Calculated properties

* rutile SnO2 in P42/mnm, (110) surface, 13.5 Å film: DFT (PBEsol) calculated minimum vertical band gap 0.883 eV; vs experimental value: bulk SnO2 (tetragonal, P42/mnm): band gap = 3.6 eV
* ZrHf2S4Te2 in C2/m, 2D slab, 2 layers: optB88-vdW calculated minimum vertical band gap 0.961 eV
* alpha-Sn in Fd-3m, (110)-oriented surface, 9.4 Å film, hydrogen-capped: DFT (PBE) conduction band minimum below the vacuum level 4.27 eV
* ordered W0.5Mo0.5SSe, Bi incorporated on the Se sublattice (Bi_{Se}) (next to 1 Mo and 2 W) in a sheet, 1 in 12: HSE06 hybrid DFT calculated maximum gap around the Fermi energy 1.151 eV, calculated HOMO-LUMO energy gap ΔEHL 0.703 eV, total spin magnetic moment of the cell 1 μB, maximum local spin moment 0.207 μB
* Cd2SSe in P-4m2, I substituting for S, under +3% of biaxial strain in the (001) plane, 1 in 8: DFT (PBEsol) unit cell dimension a 4.341 Å, unit-cell parameter c 5.864 Å, average distance from the impurity site to the 4 nearest atoms 3.006 Å, volumetric strain based on volume per atom 3.080 %
* GeSb2Te4 in R-3m, neutral Te vacancy (next to 3 Ge and 3 Te), 28-atom cell, from the pure elements: optB88-vdW defect formation enthalpy ΔHf 0.75 eV
* ordered Ba0.25Sr0.75SnO3 in Pmm2: SevenNet-l3i5 (machine-learned potential) E_f -2.20 eV/atom
* L11 NiCu in R-3m, (11-20) surface, 5.0 Å film: DFT (PBE) avg. NN distance rNN 2.429 Å, slab thickness d between the centres of the outermost atoms 3.714 Å, shortest interatomic distance 2.402 Å
* Zr2HfSi3N8 in P1: DFT (PBEsol) average ε∞ 7.035, isotropically averaged refractive index n(λ → ∞) 2.652
* AlN, (10-10) film, about 14 Å thick, with In for the outermost Al: PBE+D3 conduction band minimum below the vacuum level 3.94 eV
* ordered Sn0.25Ge0.75S0.375Se0.625, 2D slab: r2SCAN meta-GGA (remark: doubtful: it relaxed to a cell whose proportions differ from the given one's by over 8%) conduction band minimum below the vacuum level 3.64 eV
* Th2S3-type Ti2O3 in Pnma, (001) surface, 8.2 Å film: DFT (PBE) work function φ 3.73 eV; vs experimental value: Ti2O3 (R-3c): work function = 3.9 eV (single crystal, (10-12) face, UHV cleaved)
* SnGeSb2Te5 in Cm, (010)-oriented surface, 6.2 Å film: DFT-LDA calculated energy gap 0.76 eV
* Mo2W in Fmmm, (010)-oriented surface, 11.2 Å film: DFT (PBEsol) DOS within ~0.2 eV of EF 0.776 states/eV per atom
* Al3Ga3As3Sb2P in P31m: PBEsol0 (remark: doubtful: it includes the strain energy of another functional's geometry) GaAlAsSb–GaAlAsP mixing energy (P3m1 endmembers as reference) -5.942 meV/atom
* ordered W0.5Mo0.5S2 in P-6m2, neutral W vacancy (V_{W}), under +3% of biaxial strain in the (0001) plane, 24-atom cell: PBE+D3(BJ) (remark: doubtful: the moment doesn't fit the electron count, so bands are partly filled on this k-mesh) total spin magnetic moment of the cell 0.688 μB, maximum local spin moment 0.107 μB
* Ga4PN3 in P-43m, S substituting for N, 1 in 12: DFT-LDA (remark: doubtful) substitution energy -0.25 eV
* TiZrN in Cmmm, neutral Ti vacancy (V_{Ti}), 24-atom cell: DFT (PBEsol) DOS within ~0.4 eV of EF 0.635 states/eV per atom
* CaF2 in Fm-3m: DFT (PBEsol) unit cell dimension a 5.425 Å, mass density 3.248 g/cc, avg. NN distance rNN 2.349 Å, shortest interatomic distance 2.349 Å; vs experimental value: a = 5.46 Å (host lattice for dilute Eu2+ doping), density = 3.18 g/cm³ (cubic, 293 K)
* InGaO3 in R-3, (0001)-oriented surface, 9.4 Å film: PBE+D4 conduction band minimum below the vacuum level 4.41 eV
* Cs2ZrF6 in P-3m1: DFT (PBEsol) E_f -3.44 eV/atom
* ordered Sn0.5Ge0.5Sb in R3m, (11-20)-oriented surface, 4.8 Å film: DFT (PBEsol) avg. NN distance rNN 2.807 Å, slab thickness d between the centres of the outermost atoms 3.151 Å, shortest interatomic distance 2.754 Å
* Ca2ZrTiO6 in C2/m: SevenNet-l3i5 (machine-learned potential) Debye temperature derived from elastic moduli 631.9 K
* HgZrS3 in R-3c: WC average electron effective mass 0.34 m_e
* ordered Hf0.5Zr0.5GeO4 in Pm: HSE06@PBE calculated energy gap 5.70 eV
* L12 Cu3Pt, neutral Pt vacancy (V_{Pt}), 32-atom cell, Cu-rich: DFT (PBEsol) defect formation enthalpy ΔHf 1.50 eV
* Mg3Cd, (111) film, about 8 Å thick: revPBE (remark: doubtful) DOS within ~0.2 eV of EF 0.505 states/eV per atom
* TiSiC2 in P-4m2: PBE0 (remark: doubtful: it includes the strain energy of another functional's geometry) SiC–TiC mixing energy (F-43m endmembers as reference) 172.8 meV/atom
* Al4PtCoRu2 in P4/mmm, (110)-oriented surface, 8.4 Å film: DFT (PBEsol) work function φ 4.91 eV
* Cu3Au-type Zn3Ti, (111)-oriented surface, 8.9 Å film: DFT (PBE) DOS within ~0.2 eV of EF 0.860 states/eV per atom
* Cs2TiGe3O9 in P63/m, neutral Ge vacancy, 30-atom cell, from the pure elements: MACE-MPA-0 (machine-learned potential) defect formation enthalpy ΔHf 9.96 eV
* ordered CoGe0.5Si0.5 in P2_1, neutral Ge vacancy (V_{Ge}) (next to 7 Co, 3 Ge and 3 Si), 32-atom cell, from the pure elements: DFT (PBE) (remark: doubtful: it includes the strain energy of another functional's geometry) defect formation enthalpy ΔHf 1.33 eV